First-principles data

According to LDA, Ba5Zn4Ga (space group P4/mmm, tetragonal) has a calculated VBM–CBM gap of 0.00 eV.